Computed values

Q: What does LDA give for LaB12Si in P4/mmm, No. 123?
A: The density of states within about 0.4 eV of the Fermi level is 0.142 states/eV per atom.

Task: estimate the r²SCAN result for Hf3TaTi2N6 in C2/m.
Answer: density of states within about 0.4 eV of the Fermi level 0.411 states/eV per atom

Task: estimate the RPBE result for MnBi (manganese bismuthide) in P6_3/mmc, No. 194 (NM calculation).
Answer: density of states within about 0.4 eV of the Fermi level 1.235 states/eV per atom

Q: What does PBEsol give for Ga3N2P in P63mc (at 1.5 GPa)?
A: The density of states within about 0.4 eV of the Fermi level is 0.067 states/eV per atom.

Q: What does PW91 give for Ir3Co in Cmmm (+0.75% biaxial strain in the (001) plane)?
A: The density of states within about 0.4 eV of the Fermi level is 1.184 states/eV per atom and the largest spin moment on one atom is 1.387 μB.

Task: estimate the PBE+D3(BJ) result for klockmannite CuSe in P63/mmc.
Answer: density of states within about 0.4 eV of the Fermi level 0.338 states/eV per atom

Task: estimate the LDA result for HgSn2ZnO4 in P4/nmm, No. 129.
Answer: density of states within about 0.4 eV of the Fermi level 0.201 states/eV per atom

Task: estimate the PBEsol result for Y2Zn17 in R-3m, No. 166.
Answer: density of states within about 0.4 eV of the Fermi level 0.231 states/eV per atom